First-principles data

HoTaO4 (holmium tantalate) (C2/c); HSE06; ρ_calc 9.39 g cm⁻³; formation energy with respect to competing phases 6 meV/atom
AlGe14As (R3m); r²SCAN; ρ_calc 5.04 g cm⁻³; formation energy with respect to competing phases 65 meV/atom; cohesive energy of the solid 3.81 eV/atom; N(E_F) 0.02 per eV per atom
NiPd3Sb4 (P2/m); OFR2; ρ_calc 9.24 g cm⁻³; N(E_F) 0.44 per eV per atom
Nb2O5 (niobium(V) oxide) (P4_2/m); BEEF-vdW; ρ_calc 4.53 g cm⁻³; formation energy with respect to competing phases 82 meV/atom [measured: Nb2O5 (phase not stated): density = 4.47 g/cm³]
MnInReO7 (P-3); r²SCAN+U+rVV10; ρ_calc 6.01 g cm⁻³
MgHf4Nb6Pb4C8 (P2/m); r²SCAN; ρ_calc 10.14 g cm⁻³; formation energy with respect to competing phases 52 meV/atom; cohesive energy of the solid 6.62 eV/atom; N(E_F) 0.22 per eV per atom
TaRuSi (Pnma); r²SCAN; ρ_calc 11.77 g cm⁻³; formation energy with respect to competing phases -72 meV/atom; cohesive energy of the solid 6.99 eV/atom; N(E_F) 0.63 per eV per atom
SrMg30B42 (P-62m); r²SCAN; ρ_calc 2.40 g cm⁻³; formation energy with respect to competing phases 41 meV/atom; cohesive energy of the solid 4.43 eV/atom; N(E_F) 0.26 per eV per atom
CsTaF6 (cesium hexafluorotantalate) (R-3m); r²SCAN; ρ_calc 4.67 g cm⁻³; formation energy with respect to competing phases -60 meV/atom; cohesive energy of the solid 5.27 eV/atom
Y6C5 (C2/m), no spin; r²SCAN+rVV10; ρ_calc 4.63 g cm⁻³; cohesive energy of the solid 6.27 eV/atom; N(E_F) 0.378 per eV per atom
FeO(ClO4) (C2/c); r²SCAN+U+rVV10; ρ_calc 3.16 g cm⁻³; formation energy with respect to competing phases 162 meV/atom
Y17Zr2N21 (Pmmm); r²SCAN; ρ_calc 5.64 g cm⁻³; formation energy with respect to competing phases 41 meV/atom; cohesive energy of the solid 6.39 eV/atom; N(E_F) 0.13 per eV per atom